Simulation summary

a 5-atom Ag cluster on monolayer h-BN, lowest form found, unreacted with the surface by r2SCAN+rVV10 (remark: this method missed its lab check; the program warned about an electronic state) => cluster binding energy per atom vs. separated adatoms on the surface (positive = bound) 1.29 eV, E_(N−1) + E_1 − E_N (adsorbed clusters and isolated adatom) 1.70 eV, E_form per atom (vs. bulk metal) 1.59 eV, binding energy per atom relative to free atoms (positive = bound) 1.59 eV, energy to split into supported clusters of 3 and 2 atoms 1.88 eV
amorphous oxide of In and Ga in the atomic ratio 1:1, O atom (bonded to 2 In and 2 Ga; 3.29 Å from the defect) at an O vacancy holding one H (charge -1; as H on metal; the missing O was bonded to 3 In and 1 Ga; nearest metals Ga at 1.7 Å, In at 1.8 Å, In at 2.5 Å, Ga at 3.6 Å and Ga at 3.7 Å) by r2SCAN (remark: such values missed their lab check; a learned potential made the glass; metals trap two of the electrons, and in HSE06 such forms are almost never as stable as charge +1) => ¹⁷O quadrupole coupling C_Q (eQV_zz/h) 2.50 MHz, electric-field-gradient (EFG) asymmetry η 0.24
InGaZnO₄ in the amorphous state, Ga atom (neighbours O at 1.81, 1.84, 1.85 and 1.90 Å; nearest metal Zn at 3.05 Å; 3.14 Å from the defect) at interstitial H (charge 0; as H on metal; nearest metals Zn at 1.7 Å, In at 2.2 Å, Ga at 2.7 Å, Ga at 3.1 Å and Ga at 3.2 Å) by HSE06 on r2SCAN geometries (remark: a learned potential made the glass; the structure isn't a minimum in HSE06; this form is never the stable one in HSE06) => l = 0 component of the spin population in the atom's PAW augmentation sphere -0.002 electrons, on-site p spin magnetisation within the PAW radius -0.003 electrons, d component of the site-projected spin magnetisation (PAW sphere) 0.001 electrons
bare α-quartz SiO2(0001), closed by siloxane bridges, etch step (*O)4Si + HF(g) + NH3(g) → (*O)3SiF + *OH + NH3(g) (HF breaking the Si-O back bond, with NH3 as the proton's relay), 1.44 nm² cell by HSE06-D3(BJ)//r2SCAN+rVV10 (remark: one edge is a state of the slab's back) => calculated E_g of the thin slab before reaction, surface states included 7.71 eV, highest occupied level of the slab relative to the vacuum level before reaction -9.71 eV, position of the slab's lowest empty level prior to reaction, with the vacuum level set to zero -2.00 eV
Si₀.₅Ge₀.₅(100)-(2×1) with one Cl per dimer atom, etch step (*Ge)(*Si)SiCl2 + HCl(g) → (*Ge)SiCl3 + *SiH (HCl breaking the Si-Si back bond; once the site has reacted with 1 Cl2), 1.22 nm² cell by transition-state theory on HSE06-D3(BJ)//r2SCAN+rVV10 (remark: r2SCAN+rVV10 missed its lab check on barriers; includes the strain of a crowded layer; one random arrangement of the alloy) => log10 of the pseudo-first-order rate constant in s⁻¹ per free site, from the gas at 1 Torr and 25 °C -22.2, log10 of the pseudo-first-order rate constant in s⁻¹ per free site, from the gas at 1 Torr and 250 °C -11.6, log10 of the pseudo-first-order rate constant in s⁻¹ per free site, from the gas at 1 Torr and 600 °C -5.9, log10(k/s⁻¹) from the adsorbed state at 25 °C -15.9, log10(k/s⁻¹) from the adsorbed state at 250 °C -4.3
reconstructed, initially clean β-Si₃N₄(0001) slab with 3 Cl substituted for each of 4.0 N atoms per nm², 1.50 nm² cell by r2SCAN+rVV10 (remark: a rebuilt layer, which a real surface needn't reach) => mean Bader charge of added Cl bonded to 1 Si -0.77 e, r(Cl-Si), average bond length for added Cl atoms bonded to 1 Si 2.030 angstrom
alpha-Al₂O₃, interstitial Rh (Rhᵢ), net spin 2 μB at charge +1 and 1 μB at charge 0 by DD-r2SCAN (remark: such barriers missed their lab check, and real ones can be far lower) => Marcus-theory energy barrier to electron capture, initial charge +1 0.10 eV, Marcus barrier for valence-band hole capture by the 0 charge state 2.49 eV
trimethyl(pyrrolidino)silane adsorbed on Si(100)-(2×1), with one OH and one H on each dimer, and every OH on the same side of the row, coverage 0.85 per nm², intact by rev-vdW-DF2//r2SCAN+rVV10 (remark: not checked against measurements) => E_ads (negative for stable adsorption) -0.88 eV
Ga₂O₃ in the amorphous state, O atom (bonded to 3 Ga at 1.88 to 1.97 Å), defect-free, quenched sample 1 by HSE06 on r2SCAN geometries (remark: such values missed their lab check; a learned potential made the glass) => ¹⁷O quadrupole coupling C_Q (eQV_zz/h) 3.69 MHz
initially clean Al(111) after adsorption of 4.8 I atoms per nm², reaction 1/2 I2(g) → I(surface), 0.83 nm² cell by rev-vdW-DF2//r2SCAN+rVV10 (remark: r2SCAN+rVV10 missed its lab check) => integral reaction energy at this coverage, averaged from zero coverage -1.39 eV, ΔE_r averaged over the coverage interval starting at 3.6 nm⁻² and ending at this coverage -1.36 eV
the gas-phase dissociative ionization e⁻ + AlMe2(iBu) → AlMe(iBu)⁺ + CH3 + 2 e⁻ by ωB97M-V//ωB97X-D3(BJ) (remark: not checked against measurements) => thermodynamic threshold energy at 0 K 9.26 eV
the reaction MoOCl4* + Si(CH3)3* → MoOCl3* + SiCl(CH3)3* on Mo(110) by r2SCAN+rVV10//rev-vdW-DF2 (remark: this method puts whole depositions too far uphill) => energy change of the surface reaction, each species adsorbed on its own 0.70 eV
reaction H2* → 2 H* on Al-terminated θ-CuAl2(001) precovered with 15.7 Al per nm², 1.46 nm² cell by harmonic transition-state theory on rev-vdW-DF2 (remark: this method missed its lab check on clean surfaces' barriers; a stray imaginary mode, so a lower structure may lie near; the surface itself rearranges) => log₁₀ of the forward rate constant k_f (s⁻¹) at 200 °C 3.0, log₁₀ of the forward rate constant k_f (s⁻¹) at 300 °C 4.1, log₁₀ of the forward rate constant k_f (s⁻¹) at 400 °C 4.9
amorphous In-Ga-Zn-O (In:Ga:Zn = 3:1:2), O atom (bonded to 1 In, 1 Ga and 1 Zn; 3.79 Å from the defect) at an O vacancy (charge 0; the missing O was bonded to 1 In and 3 Zn; nearest metals In at 1.7 Å, Zn at 2.0 Å, Zn at 2.3 Å, Zn at 2.5 Å and Zn at 3.4 Å) by HSE06 on r2SCAN geometries (remark: such values missed their lab check; a learned potential made the glass; it may ionize in a larger cell) => ¹⁷O quadrupole coupling C_Q (eQV_zz/h) 4.99 MHz
the aqueous equilibrium [Ru(H2O)6]³⁺ + C6H4N3⁻ ⇌ [Ru(C6H5N3)(OH)(H2O)4]²⁺ + H2O, ligand, in any protonation state: benzotriazole by r2SCAN-D4/SMD//B3LYP-D4 with 12 explicit outer waters (remark: the same calculation in ωB97M-V/SMD missed its lab check; the method's mean absolute error on like measurements is 1.9 log units) => common logarithm of the equilibrium binding constant at 25 °C 15.9
In-doped wurtzite GaN with In on 33.3% of cation sites, (0001) film at +1% biaxial strain, one quasi-random Ga32In16N48 cell by PBEsol (remark: not checked against measurements) => static dielectric constant in the c-plane, strain-clamped 11.92, low-frequency dielectric constant for E ∥ c, clamped cell 13.05
Ru(0001), with a full layer of H in fcc hollows, C atom (in C11H24HfN3, which has no bond to the surface; bonded to H, 2 C and Hf; one of 5 alike) of reacted HfCp(NMe2)3 (turned into C11H24HfN3 (with H from the slab, with no bond to the surface)), coverage 0.99 per nm² by r2SCAN+rVV10 (remark: other products may be lower) => length of the C–H bond 1.08 angstrom, internuclear distance of the carbon-carbon bond 1.42 angstrom, length of the C–Hf bond 2.48 angstrom, Δz above the uppermost heavy atom of the adsorbate-free surface 5.3 angstrom
aqueous-phase Si–N bond scission via acidic hydrolysis with H₃O⁺ at the Si(OH)₂-NH site of a Si(OH)₂NH(SiH₂NH)₃ ring cluster representing silicon nitride, 3 further explicit waters, etchant at 1 mol/L, associative path by B3LYP-D4/C-PCM (remark: this method missed its lab check; ωB97M-V's Si-N barriers are far below those from measured etch rates) => G(top) − G(bottom) at 25 °C for the two points that set the ωB97M-V barrier 48.1 kJ/mol
amorphous In-Ga-Zn-O (In:Ga:Zn = 4:1:1), O atom (bonded to 2 In and 1 Zn; 3.98 Å from the defect) at an O vacancy holding one H (charge +1; as H on metal; the missing O was bonded to 4 In; nearest metals In at 2.0 Å, In at 2.3 Å, In at 2.6 Å, In at 2.6 Å and In at 3.5 Å) by HSE06 on r2SCAN geometries (remark: such values missed their lab check; a learned potential made the glass) => ¹⁷O quadrupole coupling C_Q (eQV_zz/h) 5.96 MHz
acetylacetone (enol) adsorbed on hydroxylated bixbyite In2O3(111), with 3.4 bridging OH per nm², coverage 0.56 per nm², intact by r2SCAN+rVV10 (remark: not checked against measurements; at best metastable, as a reacted form is lower in r2SCAN+rVV10; a bond of the surface opens) => E_ads (negative for stable adsorption) -1.32 eV
regular Ge-Ge bond near the nitrided GeO₂/Ge(001) interface, 1.1 Å into the Ge from interface 2, total charge 0, reaction: among the atoms of Ge-Ge + HF, a step that breaks Ge-Ge and F-H and forms Ge-H, Ge-H and Ge-F by HSE06 (remark: one path at one site in one model; a more direct path may be much lower; not checked against measurements) => E_a (forward) 1.90 eV, barrier height for the reverse reaction 1.13 eV
cyclopentadienyl (Cp) adlayer on Al/Rh-terminated RhAl(110), 1.01 nm² cell by optB88-vdW//rev-vdW-DF2 (remark: not checked against measurements; a forced packing, past saturation) => average formation energy per adsorbed species at 5.9 per square nanometre, relative to CH₄ and H₂ in the gas phase 6.40 eV
additional F atom in a-Ta₂N, mean over cells, without zero-point energy by PBEsol on rescaled r2SCAN geometries (remark: not checked against measurements; a cell of the glass isn't fully settled; a most stable site has a host atom moved to another place, and a lower one may have been missed; for H in metallic glasses such barriers are mostly above the measured ones; a learned potential made the glass) => diffusion activation energy 2.85 eV
isolated B⁰–Ge⁰ atom pair, lowest electronic state found, head-on collision, by centre-of-mass energy by scalar-relativistic MP2 (remark: not checked against measurements) => apsis of the collision at 1000 eV 0.3388 angstrom, apsis of the collision at 3000 eV 0.2054 angstrom
RuAl(110) (clean surface), Ta atom (bonded to 5 N, and to 2 Al of the surface) of intact adsorbed Ta(NMe2)5, coverage 1.00 per nm² by PBEsol ΔSCF on r2SCAN+rVV10 geometries (remark: its lab check passed, but had no case like this; its calibration, in a metal, may not carry over; at best metastable, as a reacted form is lower; less sure for a transition metal in a compound) => Ta 4f7/2 XPS peak position on a Fermi-referenced binding-energy scale calibrated with one measured line 24.05 eV
TiN(100) (clean surface), surface Ti atom (bonded to 5 N, and to S of the adsorbate; 0.1 Å below the adsorbate-free surface's top heavy atom) beside intact adsorbed MeSH, coverage 0.86 per nm² by r2SCAN ΔSCF on r2SCAN+rVV10 geometries (remark: its lab check passed, but had no case like this) => Ti 2p3/2 BE shift from the substrate signal 0.07 eV, initial-state component of the Ti 2p3/2 binding energy shift with respect to the substrate line 0.14 eV, Ti 2p3/2 core-level shift from the substrate line (final-state part only) -0.07 eV
MgO, Fe substituting for Mg (Fe_Mg), charge +1, 5 unpaired electrons by r2SCAN => on-site IFC of Fe (isotropic) 15.7 eV/Å²
transition state of the gas-phase ligand exchange Al(CH3CH(CH3)O)(CH3)2 + SiH2Cl2 → Al(CH3CH(CH3)O)(CH3)Cl + SiH2ClCH3, singlet path by ωB97X-D3(BJ) => length of the forming Si–C bond 2.10 angstrom, Mayer bond order (MBO) of the Si–C bond being formed 0.73
second transition state in the aqueous cleavage of the Si-C bond of Si(CH2SiH3)F2-CH2SiH3 (a cluster model of SiC or SiCO) by F⁻, 3 further explicit waters, etchant at 1 mol/L, associative path; at this point: Si-O forms, Si-C breaks and H transfer by ωB97M-V/SMD//B3LYP-D4 => bond order (Wiberg) of the Si–C linkage to the departing fragment 0.26, IAO-derived charge of the silicon center 1.84 e, intrinsic atomic orbital (IAO) charge of the departing carbon -1.13 e, Wiberg bond index of the forming Si–O bond 0.45
monoclinic HfO₂ [P2₁/c, no. 14], Mo substituting for Hf (Mo_Hf), net spin 1 μB at charge -3 and 0 μB at charge -4, in a metastable form at charge -3 by HSE06 (remark: one charge is never the lowest (negative U); such barriers missed their lab check, and real ones can be far lower) => electron capture barrier E_b (classical, CCD, initial charge state q = -3) 0.17 eV, Marcus-theory energy barrier to electron capture, initial charge -3 0.17 eV
Al₂Y [Fd3̄m, no. 227], yttrium-on-aluminum-site plus aluminum monovacancy pair by RPBE + transition-state theory with r2SCAN vibrations (remark: the same calculation in r2SCAN missed its lab check on diffusion in compounds) => log₁₀ of the defect's own diffusivity (cm²/s, not multiplied by defect concentration) at 300 °C -14.1
reaction AlH₃(OH₂)(g) + e⁻ → AlH₂(OH₂)(g) + H⁻(g) by ωB97M-V//ωB97X-D3(BJ) (remark: not checked against measurements) => thermodynamic threshold energy at 0 K 3.04 eV